Computed values

DFT (PBEsol) run on LiNbP₂ in R3̄m finished: average DOS within approximately ±0.2 eV of the Fermi level = 0.402 states/eV per atom, mean magnitude of the group velocity on the Fermi surface = 3.994 10⁵ m/s
WC run on RuCoNi in P3m1 finished: average DOS within approximately ±0.2 eV of the Fermi level = 1.430 states/eV per atom, mean magnitude of the group velocity on the Fermi surface = 3.003 10⁵ m/s, spin polarization P close to the Fermi level = -19.65 %, largest local magnetic moment (spin contribution) = 1.330 μ_B